DFT results

compound  symmetry  system  theory  calculated band-gap energy [eV]
SnPbHf2O6  Amm2  +1% biaxial strain in the (010) plane  DFT (r2SCAN)  2.7